First-principles data

Compound  Symmetry  Method  Remark  Energy of mixing from NbSn2PtTe8 and NbSn2PtSe8 in the P2/m structure [meV/atom]
NbSn2PtTe4Se4  P2/m  HSE06+D3(BJ)  doubtful: it includes the strain energy of another functional's geometry  8.045